Computed values

formula & space group & system & method & κ$_l$,avg (600 K, phonon BTE, r2SCAN) [W/m-K] & lowest directional κ$_L$ at 600 K (r2SCAN, phonon BTE) [W/m-K] & anisotropy factor κ$_{lat}$(max)/κ$_{lat}$(min) at T = 600 K from the BTE with the r2SCAN meta-GGA & average frequency-normalised phonon linewidth at 600 K (Boltzmann transport, r2SCAN) [%] & ratio of coherence conductivity κ$_c$ to total lattice thermal conductivity κ$_L$ at 600 K (BTE with the r2SCAN functional) [%] \\
\hline
cubic distrontium germanide & Fm-3m & temperature: 600 & Boltzmann equation in r²SCAN & 1.77 & 1.77 & 1.00 & 6.40 & 8.00 \\